Simulation summary

Calculations on the (110) surface plane of Ti2NbRh3 [P4/mmm, No. 123] (4.1 Å thick film) with PBEsol+DMFT yield a computed Eg of 0.00 eV. With HSE06, we obtain for the (001) surface plane of ordered Ga0.5Al0.5Cl2 [P2_1/c, No. 14] (9.4 Å thick film) a CBM depth below vacuum of 2.25 eV. With PBEsol, we obtain for the (110) surface plane of Mn2FePdNi2 [P4mm, No. 99] (3.9 Å thick film) a surface energy of 2.10 J/m^2. Calculations on CrCu8 [I4/mmm] with HSE06 yield a magnetization M of 0.49 μB per atom. Calculations on the (10-10) surface plane of Ti3N [R-3c, No. 167] (5.9 Å thick film) with HSE06 yield an electronic DOS in a window of about ±0.2 eV centered on the Fermi energy of 0.666 states/eV per atom. With r²SCAN, we obtain for a Ti dopant on a Mo site in V3W3Mo [P-1, No. 2] (1-in-4 replacement) an electronic DOS in a window of about ±0.4 eV centered on the Fermi energy of 0.852 states/eV per atom. Calculations on HfTiS4 [C2/m] with PET-MAD-S 1.6+D3(BJ) (machine-learned potential) (remark: without LO-TO splitting) yield a highest phonon wavenumber at q = 0 (without LO–TO splitting) of 358 1/cm. Calculations on perovskite zinc metagermanate [Pnma, No. 62] with evGW@r2SCAN yield a computed largest spacing between adjacent energy levels near the Fermi level of 4.780 eV and a computed E_gap (HOMO-LUMO) of 4.780 eV. With r²SCAN, we obtain for a neutral Si vacancy (site 1 of 3) in ordered Ge0.4Si0.6C [Imm2, No. 44] (simulation box of 50 atoms) an avg. 1NN radial relaxation around the defect (+ outward, − inward) of 0.149 Å and a largest displacement magnitude among host-lattice atoms of 0.281 Å. With LDA, we obtain for Sc substituting for Nb in 2H-NbS2 [P63/mmc] (25% Sc) an electronic DOS in a window of about ±0.4 eV centered on the Fermi energy of 0.691 states/eV per atom. With PBEsol, we obtain for N substituting for O in Y6In2CO [Fm-3m] (1 in 4) an electronic DOS in a window of about ±0.4 eV centered on the Fermi energy of 0.368 states/eV per atom. With LDA, we obtain for the (110) surface plane of LuAu4 [I4/m, No. 87] (14.1 Å thick film) (remark: doubtful: it includes the strain energy of another functional's geometry) a surface energy of 1.57 J/m^2. Calculations on Zr5NiPt2 [P-4m2, No. 115] with EAM (force field) (remark: doubtful: the cell and its end members may not have kept one structure) yield a ΔH_mix relative to Zr5Pt3 (P-4m2) and Zr5Ni3 (P-4m2) of -2.207 meV atom⁻¹. Calculations on the (11-20) surface of CaHgO2 [P63/mmc] (7.1 Å film) with SOGGA (remark: doubtful: it includes the strain energy of another functional's geometry) yield a surface energy of 0.59 J/m^2. With r²SCAN, we obtain for Au3O4 [P2_1/c, No. 14] a shortest nearest-neighbor distance of 2.023 Å. Calculations on CsMnInCl6 [P312, No. 149] with PBEsol yield a GH of 6.85 GPa, a VRH-averaged elastic modulus E of 18.17 GPa, a C11 of 33.57 GPa, a C12 of 15.83 GPa, a C13 of 11.51 GPa and a C33 of 19.64 GPa. With r2SCAN+SOC, we obtain for the (11-20) surface plane of La2Pd2SiAs [P-6m2, No. 187] (6.4 Å thick film) (remark: doubtful: it includes the strain energy of another functional's geometry) a surface energy of 1.31 J/m^2. With r²SCAN, we obtain for the (11-20) surface plane of PdNi5 [P-6m2, No. 187] (7.6 Å thick film) an electronic DOS in a window of about ±0.2 eV centered on the Fermi energy of 0.977 states/eV per atom, a spin polarisation near the Fermi level of -70.66 % and a maximum spin magnetic moment on a single atom of 1.009 μB. Calculations on a neutral Nb-on-Al antisite (site 2 of 2) in Nb12Al3Sn [Pmmm] (32-atom cell) with PBEsol yield an electronic DOS in a window of about ±0.4 eV centered on the Fermi energy of 1.050 states/eV per atom. Calculations on TiV2Ir [Ama2] with PBEsol yield an electronic DOS in a window of about ±0.2 eV centered on the Fermi energy of 0.742 states/eV per atom, a GH of 107.9 GPa, a VRH-averaged elastic modulus E of 280.2 GPa, a Poisson's ratio (Hill) of 0.299, an isotropic aggregate VP of 6.051 km/s and a S-wave velocity of the polycrystalline material of 3.241 km/s. With mBEEF, we obtain for SrCuGe [P213] an electronic DOS in a window of about ±0.4 eV centered on the Fermi energy of 0.457 states/eV per atom. Calculations on a Si dopant on a Ga site in ordered In0.5Ga0.5S [I4/mcm, No. 140] (1-in-8 replacement) with r2SCAN+D4 yield an electronic DOS in a window of about ±0.4 eV centered on the Fermi energy of 0.049 states/eV per atom. With MVS, we obtain for the (110) surface plane of HfNbMn2 [P4/mmm, No. 123] (4.3 Å thick film) an electronic DOS in a window of about ±0.2 eV centered on the Fermi energy of 0.919 states/eV per atom, a spin polarisation near the Fermi level of -21.67 % and a maximum spin magnetic moment on a single atom of 2.953 μB. Calculations on the (0001) surface plane of MgNi3 [P6_3/mmc, No. 194] (6.2 Å thick film) with PBEsol yield a WF of 4.42 eV. Calculations on Mo4MgAl19 [P1, No. 1] (middle pair) with r²SCAN (remark: doubtful: the reference from which the result counts may be unsound) yield a pair interaction energy (negative = attractive) of 0.200 eV. With r2SCAN+D3(BJ), we obtain for a Sn dopant on an Al site in Hf2WAl3 [R-3m, No. 166] (1-in-12 replacement) a substitutional energy of 0.86 eV. Calculations on a neutral Ni vacancy in orthorhombic MnNiGe [Pnma] (24-atom cell) with r2SCAN+rVV10 yield an electronic DOS in a window of about ±0.4 eV centered on the Fermi energy of 0.460 states/eV per atom, a spin polarisation near the Fermi level of -13.62 %, a net magnetic moment of the simulation cell (spin only) of 26.84 μB and a maximum spin magnetic moment on a single atom of 3.758 μB. With HSE06, we obtain for a Hg dopant on an In site in ScInMnSe3 [Cmcm, No. 63] (1-in-6 replacement) (remark: not the ground state) an electronic DOS in a window of about ±0.4 eV centered on the Fermi energy of 0.066 states/eV per atom, a spin polarisation near the Fermi level of 96.67 %, a net magnetic moment of the simulation cell (spin only) of 29 μB and a maximum spin magnetic moment on a single atom of 4.297 μB. Calculations on Ta2Ni3 [P4/nmm] with HSEsol yield a computed Eg of 0.00 eV. With MACE-MPA-0 (machine-learned potential), we obtain for a neutral C vacancy in V2CS [R-3m, No. 166] (pure-element reservoirs, 28-atom supercell) an E_form of 1.48 eV. Calculations on a Ga dopant on a Cd site in Cs3CdCl5 [I4/mcm, No. 140] (1-in-4 replacement) with r2SCAN+D3(BJ)-ATM (remark: doubtful: it includes the strain energy of another functional's geometry) yield a substitutional energy of 1.43 eV. Calculations on a neutral Mo vacancy (next to 2 Mo and 6 Nb) in Nb5W2Mo5 [C2/m, No. 12] (pure-element reservoirs, 36-atom supercell) with BEEF-vdW (remark: doubtful: it includes the strain energy of another functional's geometry) yield an E_form of 3.49 eV.